Computed values

| crystal | symmetry | case | theory | remark | result | experiment |
|---|---|---|---|---|---|---|
| tetragonal rutile SnO2 | - | - | DFT-r2SCAN | - | enthalpy of formation -1.87 eV per atom | formation enthalpy -138.8 kcal/mol (rutile) |
| (101)-oriented tetragonal Ca2ZnN2 surface | I4/mmm, no. 139 | top layer Ca, then N, from the bulk band edges | DFT-HSE06 | - | valence band maximum below the vacuum level 2.37 eV | - |
| 3C-SiC | - | point defect V_Si | DFT-HSE06 | v_Si(+1) can rearrange into a lower defect; v_Si can rearrange into a lower defect | M_tot (q = +1) 1 μB | - |
| rhombohedral In6TeO12 | R-3, no. 148 | point defect V_In | r²SCAN with HSE06 band edges | further charges may be stable | (3+/2+) level relative to the valence band maximum 0.40 eV; (3+/2+) level's depth below the conduction band minimum 2.47 eV; (2+/1+) level relative to the valence band maximum 1.09 eV; (2+/1+) level's depth below the conduction band minimum 1.78 eV; (1+/0) level relative to the valence band maximum 1.76 eV; (1+/0) level's depth below the conduction band minimum 1.11 eV | - |
| orthorhombic Ba2Si5N8 | Pmn21, no. 31 | point defect V_Ba, 2a site at (0, 0.12, 0) | r²SCAN with HSE06 band edges | further charges may be stable | number of unpaired electrons (q = +2) 0.00; number of unpaired electrons (q = -1) 1; number of unpaired electrons (q = -2) 0.00 | - |
| (0001)-oriented trigonal Ca9Sn3O2 surface | P-3m1, no. 164 | top layer Ca3Sn, then O, Ca3Sn and O | DFT-r2SCAN | - | outward displacement of the outermost Ca atoms relative to the slab centre 0.01 Å; outward displacement of the outermost Sn atoms relative to the slab centre -0.09 Å | - |
| (11-1)-oriented monoclinic MgGa2F6 surface | C2/c, no. 15 | top layer F (out of MgF), then Mg (out of MgF) and 3 F, from the bulk band edges | DFT-r2SCAN | - | CBM depth below vacuum 3.56 eV | - |
| α-Zn2V2O7 | C2/c | - | DFT-r2SCAN | - | calculated band-gap energy 2.80 eV | - |
| chalcopyrite CdGeAs2 | I-42d, no. 122 | point defect V_As⁰, As-rich limit | r²SCAN+rVV10 | - | formation enthalpy 2.07 eV | - |
| monoclinic Cu2HgSnSe3S | Cm, no. 8 | point defect Er_Hg, growth conditions most conducive to defect formation | r²SCAN with HSE06 band edges | - | defect formation energy at the valence band maximum (q = +1) 0.88 eV; defect formation energy at the valence band maximum (q = 0) 1.28 eV | - |
| (001)-oriented triclinic MnSi4P4 surface | P1, no. 1 | top layer Si, then P, Si and P | DFT-r2SCAN | - | vacuum work function 4.83 eV | - |
| (100)-oriented triclinic C11H18CdO10 surface | P-1, no. 2 | top layer O, then H (out of CH2O), O, CH (out of CH2O), HO (out of CH2O), CHO (out of CH2O) and H, from the bulk band edges | DFT-HSE06 | - | CBM depth below vacuum 1.50 eV | - |
| (10-10)-oriented trigonal Ge3Te2Se surface | P3m1, no. 156 | top layer GeSe, then GeTe, from the bulk band edges | r²SCAN+rVV10 | - | valence band maximum below the vacuum level 4.77 eV | - |
| (001)-oriented monoclinic ordered In0.75Al0.25N surface | Cm, no. 8 | top layer a half layer of In, then N, from the bulk band edges | DFT-HSE06 | - | CBM depth below vacuum 3.43 eV | - |
| cubic ordered In0.25Ga0.75As | P-43m, no. 215 | point defect As_In, growth conditions most conducive to defect formation | r²SCAN+rVV10 with HSE06 band edges | - | ΔHf (EF = E_VBM + Eg/2) 1.22 eV | - |
| Ga7AlAs8 | F-43m | Mg on Al's site, in the growth that favours it most | r²SCAN with HSE06 band edges | - | defect formation energy at the valence band maximum (q = 0) 1.09 eV; defect formation energy at the valence band maximum (q = -1) 1.13 eV | - |
| rhombohedral ScI3 | R-3, no. 148 | point defect Hf_Sc, growth conditions most conducive to defect formation | r²SCAN+rVV10 with HSE06 band edges | further charges may be stable | defect formation energy at the valence band maximum (q = +1) -1.82 eV; defect formation energy at the valence band maximum (q = 0) 0.40 eV; defect formation energy at the valence band maximum (q = -1) 3.54 eV | - |
| trigonal BiSiTe3 | P-31m, no. 162 | point defect V_Si | r²SCAN+rVV10 with HSE06 band edges | further charges may be stable | 300 K emission peak width (FWHM) for capture of a CBM electron by the +2 charge state 0.33 eV | - |
| monoclinic K3VO3S | P21/m, no. 11 | point defect S_i | r²SCAN with HSE06 band edges | - | zero-phonon transition energy for electron capture by the q = -1 defect 0.63 eV; relaxation energy for electron capture in charge state -1 0.72 eV; average phonon energy ⟨ħω⟩ for electron trapping at a defect of charge -1 35 meV; HR factor S, lower limit (e⁻ capture, charge state -1) 20.4; classical barrier for nonradiative electron capture in the -1 charge state 0.00 eV | - |
| triclinic Sc2S3 | P-1, no. 2 | point defect Mg_Sc, 2i position, fractional coordinates 0.33, 0.75, 0.75 | r²SCAN with HSE06 band edges | - | (0/1−) level relative to the valence band maximum 0.02 eV; (0/1−) level's depth below the conduction band minimum 2.21 eV | - |
| (110)-oriented tetragonal Ti2Ga3 surface | P4/m, no. 83 | top layer a half layer of Ga, then Ti | DFT-r2SCAN | - | vacuum work function 3.76 eV | - |
| Sr2LaPt | P4/nmm | (001) surface, ending in Sr over Sr and Pt | DFT-r2SCAN | - | surface energy per unit area 0.40 J m-2 | - |
| (110)-oriented tetragonal SiS2 surface | I-42d, no. 122 | top layer S, then Si, from the bulk band edges | DFT-HSE06 | - | CBM depth below vacuum 3.90 eV | - |
| (100)-oriented orthorhombic K2AuBi surface | Cmcm, no. 63 | top layer K, then AuBi | r²SCAN+rVV10 | - | outward displacement of the outermost K atoms relative to the slab centre -0.08 Å | - |